CuIn$_{2}$Na$_{3}$S$_{8}$Sc$_{2}$ (space group P2/m) by r2SCAN+rVV10 -> enthalpy of formation -1.4 eV per atom